First-principles data

Zr2IrPt3Si4 (zirconium iridium platinum silicide) (P-4m2, no. 115) by PBEsol => volume per atom 15.8 Å^3/atom